DFT results

We ran DFT (LDA) on Al4PSb2As (space group Pmm2) (at 4 GPa) and found that its atomic volume is 23.3 Å^3/atom.
We ran DFT-HSE06 on WMoS2Te2 (space group P-6m2) (at 4 GPa) (remark: doubtful: the step to a band edge, which was taken from another method's bands, may not hold here) and found that its calculated energy band gap is 0.28 eV.
When ZrSe2 (space group P4_2/nmc) is calculated with LAK (remark: doubtful: it includes the strain energy of another functional's geometry), the energy relative to the P21/c phase is 174.8 meV per atom.
When ordered Si0.5Ge0.25Sn0.25 (space group P-4m2) ((001) in-plane biaxial strain of +2.4%) is calculated with DFT (LDA), the lowest optical-branch frequency at the BZ center (negative for an imaginary mode) is 78.42 1/cm.
We ran PET-OMat-S (machine-learned potential) on a sheet of WSe2 (+3% in-plane biaxial strain) (remark: without LO-TO splitting) and found that its highest Γ-point phonon frequency is 292 1/cm.
When a sheet of Ga4SeS3 (-0.8% uniaxial strain in its plane, at right angles to a shortest lattice vector) is calculated with DFT (LDA), the strain energy E_s is 0.530 meV per atom, the uniaxial stress (tension positive) is -0.636 N/m and the m_h* (harmonic average over directions) is 3.715 m_0.
We ran DFT (LDA) on ordered InP0.5As0.5 (space group P3m1) (under uniaxial strain of -0.5% in the [0001] direction) (remark: without LO-TO splitting) and found that its highest Γ-point phonon frequency is 313 1/cm.
When Ge2ZrTiO6 (space group R3m) is calculated with DFT-PBEsol, the ρ is 4.836 g cm⁻³, the average nearest-neighbour interatomic distance is 1.945 angstrom, the lattice parameter along the a axis is 5.632 angstrom, the c lattice constant is 14.26 angstrom and the shortest Ti–X distance (X any atom) is 1.881 angstrom.